Simulation summary

compound, space group, system, functional, remark, result
θ-CuAl2 (101)[010] symmetric tilt grain boundary with Sn replacing Al, -, 4.34 solute atoms per nm², r2SCAN, a lower structure of the clean boundary exists, "nearest-neighbor Sn-Cu distance (shortest) 2.53 angstrom; nearest-neighbor Sn-Al distance (shortest) 2.98 angstrom; Q_Bader of solute Sn -0.18 e; Δδn (normal expansion, relative to clean GB) 0.25 angstrom"
gas-phase reaction GeH3(NEtMe) → GeH2 + HNEtMe, -, -, CCSD(T)//PBE0-D3(BJ), not checked against measurements, enthalpy change of the reaction at 298 K 147.3 kJ mol⁻¹
h-boron nitride, P63/mmc, "v(B) defect, at the measured lattice, charge -1, spin 1, about D3h symmetry, nucleus: N with 3 B at 1.44 to 1.47 Å, 2.45 Å from the atom with the most spin, mean of 6 alike", HSE06, -, ¹⁴N A-tensor eigenvalue of smallest magnitude 4.25 MHz; principal component of A(¹⁴N) with the second-largest magnitude 4.25 MHz; ¹⁴N hyperfine A-tensor eigenvalue with the largest absolute value 6.89 MHz; part of the ¹⁴N hyperfine constant a_iso due to core-electron spin polarization -0.71 MHz
zinc-blende GeSi, F-43m, Ga on Ge's site, DD-RSH-CAM, may be too deep; this method missed its lab check, ε(0/1-) − Ev 0.18 eV; Ec − ε(0/1-) 0.83 eV
α-cristobalite SiO2(101) with 4.9 single silanols per nm², -, "reaction O-AlMe2* + H2O → O-AlMe(OH)* + CH4 (co-reactant's ligand exchange; following O-H* + AlMe3 → O-AlMe2* + CH4; the grafted Al is bonded to one O and one OH of the surface), 1.63 nm² cell", transition-state theory on HSE06-D3(BJ)//r2SCAN+rVV10, r2SCAN+rVV10 missed its lab check on barriers, "log10 of the surface reaction rate constant in s⁻¹, starting from the adsorbed state, at 400 °C 6.1"
wurtzite gallium mononitride, P63mc, "nearest-neighbor Al(Ga)–H(i) pair, charge +1, atom: N with 1 H at 1.01 Å, 1 Al at 1.90 Å and 2 Ga at 1.96 to 1.97 Å, 1.0 Å from the defect", r2SCAN, -, ground-state Bader charge of N -1.59 e; change in N Bader charge relative to the perfect crystal 0.02 e
"initially bare Cu(111), after adding 9.1 Cl per nm²", -, "one impact of a neutral 25 eV Ar atom, incident along the normal, aimed at a point 0.1 Å from the middle of the widest gap between the top atoms, on a line that passes 0.09 Å from Cu 0.5 Å below the top and 1.39 Å from Cu 2.5 Å below the top, slab at 0 K, at the moment of the greatest force on the projectile", r2SCAN, "not checked against measurements; one trajectory, not a mean", potential energy with respect to the substrate at rest and the projectile at infinite separation 16.40 eV
gas-phase ion-pair formation e⁻ + MoCp(OMe) → MoCp⁺ + OCH3⁻ + e⁻, -, -, B2GP-PLYP-D3(BJ)//ωB97X-D3(BJ), not checked against measurements, thermodynamic threshold energy at 0 K 9.26 eV
8-formula-unit SrTiO3 perovskite supercell with 2 La substituted for Sr and 2 Al for Ti, -, "one quasi-random cell, stress-free, space group Amm2", r2SCAN+rVV10, not checked against measurements, average bond length at the La sites 2.647 angstrom; minimum first-shell bond length R_min of La 2.503 angstrom; effective number of neighbours coordinating lanthanum 10.8; maximum lanthanum offset with respect to its site in the ideal structure 0.14 angstrom; average bond length at the Sr sites 2.712 angstrom; minimum first-shell bond length R_min of Sr 2.563 angstrom
ZB gallium monoarsenide, -, "C(As) defect, charge -1, no free-carrier scattering, 1e20 defects/cm³", HSE06 (partly with r2SCAN force constants) + T-matrix and Boltzmann transport, the same calculation in r2SCAN missed its lab check on dopants that give free carriers, average mass-only phonon-defect scattering rate at 0.5 THz 0.0082 ns⁻¹; average mass-only phonon-defect scattering rate at 1 THz 0.14 ns⁻¹; average mass-only phonon-defect scattering rate at 1.5 THz 0.78 ns⁻¹; average mass-only phonon-defect scattering rate at 2 THz 3.9 ns⁻¹; average mass-only phonon-defect scattering rate at 3 THz 22 ns⁻¹; average mass-only phonon-defect scattering rate at 4 THz 7.7 ns⁻¹
gaseous La(iPr-fmd)2, -, "name: bis(N,N'-diisopropylformamidinato)lanthanum", ωB97X-D3(BJ), -, "Hirshfeld charge of the lanthanum atom 0.44 e; Hirshfeld charge on each N,N'-diisopropylformamidinato ligand -0.22 e; spin population (Hirshfeld) of the lanthanum atom 0.91; Hirshfeld spin population on each N,N'-diisopropylformamidinato ligand 0.04"
reaction 5 Ta(CH3)3Cl2(g) + 32 SiHCl3(g) → Ta5Si3(s) + 15 SiCl3CH3(g) + 14 SiCl4(g) + 27/2 H2(g) + 5 HCl(g), -, -, CCSD(T) with measured sublimation enthalpies and rev-vdW-DF2's formation energy of the solid, -, reaction enthalpy at 298 K -14.30 eV
reaction Ru(chd)(CO)3* → Ru(cyclo[CH2CHCHCHCHCH])(CO)3* + H* on Ru(0001) precovered with 3.8 NH per nm², -, "1.59 nm² cell, chd: 1,3-cyclohexadiene", harmonic transition-state theory on rev-vdW-DF2, "this method missed its lab check on clean surfaces' barriers; may be too fast, as any rise to the separated fragments isn't counted", log10 of the forward rate constant in s⁻¹ at 200 °C 8.5; log10 of the forward rate constant in s⁻¹ at 300 °C 9.4; log10 of the forward rate constant in s⁻¹ at 400 °C 10.1; log10 of the unblocked reaction probability per gas-surface encounter at 300 °C (no blocking by the layer) 0.0
parallel vdW bilayer with the lower WSe2 layer on AbA sites and the upper MoSe2 layer on CaC sites, -, "sites lettered from the bottom, anions in capitals, strained to a common lattice, doped by two symmetric gates, carriers at 300 K, atoms held fixed", LDA, not checked against measurements, relative electronic free energy at a hole concentration of 3×10¹³ cm⁻² (AbA BcB stacking as reference) 1.66 meV per unit cell; relative electronic free energy at a hole concentration of 1×10¹³ cm⁻² (AbA BcB stacking as reference) 1.72 meV per unit cell; relative electronic free energy at a hole concentration of 0.3×10¹³ cm⁻² (AbA BcB stacking as reference) 1.73 meV per unit cell; electronic free energy relative to AbA BcB stacking with no carriers 1.74 meV per unit cell; relative electronic free energy at an electron concentration of 0.3×10¹³ cm⁻² (AbA BcB stacking as reference) 1.64 meV per unit cell; relative electronic free energy at an electron concentration of 1×10¹³ cm⁻² (AbA BcB stacking as reference) 1.42 meV per unit cell
"AlN(10-10), with one NH2 on each top Al and one H on each top N", -, "band of the antisymmetric N-H stretch of NH2 bonded to Al (one mode per cell) at the reacting site after the step N-H* + Hf(NEtMe)4 → N-Hf(NEtMe)3* + HNEtMe, 0.9 nm² cell", PBEsol, the product may have lower forms, harmonic vibrational frequency 3460 cm⁻¹
"layered hexagonal AlN (layers constrained to be planar) with 33.3% of all cations replaced by Sc, exclusively in alternate basal planes", -, "stress-free, Al32Sc16N48 cell", LDA, -, unit-cell edge length a 3.415 angstrom; c lattice parameter 4.234 angstrom
amorphous Zn2SiO4 network, -, "reaction Si-O + H2O → Si-OH + H-O of one molecule with one Si-O bond, at one 1.6 Å bond picked for a low transition state, with the attacked Si bonded to 4 O, and the leaving O to 1 Si and 1 Zn at an angle of 109° to the bond", r2SCAN+rVV10, not checked against measurements; a learned potential made the glass; other bonds change too; the search is unsure in glasses with a metal, energy of the pre-reaction complex relative to the gas-phase molecule and the bare glass -1.09 eV
gas-phase dissociative electron attachment e⁻ + SiMe(OH) → Si(OH) + CH3⁻, -, -, ωB97M-V//ωB97X-D3(BJ), not checked against measurements, thermodynamic threshold energy at 0 K 3.18 eV
slab of Si(111) whose top-layer atoms are each capped with one H, -, "etch step (*Si)GeH3 + HF(g) + H2O(g) → *SiH + GeH3F(g) + H2O(g) (HF breaking the last Ge-Si back bond, with H2O as the proton's relay), 1.15 nm² cell", r2SCAN+rVV10, the saddle covers only part of the step, ZPE correction to the activation energy from the adsorbed state 0.02 eV; change in zero-point energy from the separated reactants to the transition state 0.15 eV
atomic carbon incorporated interstitially just below the (110)-oriented Rh surface, -, "1.6 C atoms/nm², most stable site 2.15 to 4.3 Å deep", rev-vdW-DF2, this method missed its lab check on pure metals, E_abs(C) relative to gas-phase CH4 minus 2 H2 (negative = energetically favorable) 2.12 eV; energy with respect to surface-adsorbed C 1.00 eV
added Li atom in a-ZrO2, -, Fermi level at mid-gap, r2SCAN+rVV10 on r2SCAN geometries, not checked against measurements; a learned potential made the glass, most stable charge state 1 e
gaseous MgEt(NH2), -, name: amido(ethyl)magnesium, binary-encounter-Bethe (BEB) theory on Hartree-Fock orbitals with an ωB97M-V threshold, not checked against measurements, peak total electron-impact ionisation cross-section 11.6 Å²; electron kinetic energy at the ionisation cross-section peak (E_peak) 67 eV
amorphous InGaZnO4 cooled from the melt at 3 K/ps, -, "Zn atom (bonded to 5 O at 1.93 to 2.21 Å), defect-free, quenched sample 5", HSE06 on r2SCAN geometries, such values missed their lab check; a learned potential made the glass, ⁶⁷Zn C_Q -18.5 MHz
4H-carborundum, -, "nearest-neighbor O(C)–H(i) pair, in its lowest form at each charge", HSE06, its two charges lie on unlike sites or axes; it may have changed its form; not checked against measurements, "defect level E(+1/-1) − Ev, (001) biaxial strain of +2% 2.963 eV"